DFT results

AlB4N5 (space group I-4) (+1.5% biaxial strain in the (001) plane) was studied in rSCAN, where its E(ε) − E(0) equals 6.183 meV atom⁻¹ and its avg. in-plane stress (+ = tension) equals 9.945 GPa.
Within DFT (PBEsol), Hg2Zn2Se3Te (space group C2, #5) is found to have a wavenumber of the lowest-lying optical phonon at the Brillouin zone centre (negative if imaginary) of 28.07 cm⁻¹.
InAlTe2 (space group Cc, #9) was studied in PET-OMAD-S (machine-learned potential), where its wavenumber of the lowest-lying optical phonon at the Brillouin zone centre (negative if imaginary) equals 24.18 cm⁻¹.
TiOs2Sn (space group Fm-3m, #225) was studied in hybrid DFT (HSE06), where its ΔEf equals -0.5 eV atom⁻¹.
Within r2SCANh, HgCd4STe4 (space group R3m, #160) ((0001) biaxial strain, ε = -0.8%) is found to have a calculated Eg of 0.7 eV.
Within DFT (r2SCAN), RbNaCdS2 (space group I-4m2, #119) is found to have a ΔEf of -1.1 eV atom⁻¹.
Within DFT (PBEsol), Rb2CdSnBr6 (space group R3) is found to have a relative permittivity εr (electronic contribution, averaged over directions) of 4.632 and a n_avg (long-wavelength limit, mean over directions) of 2.152.
Hf5Ni3 (space group P4/mmm, #123) was studied in PET-OMat-S (machine-learned potential), where its wavenumber of the lowest-lying optical phonon at the Brillouin zone centre (negative if imaginary) equals 40.71 cm⁻¹.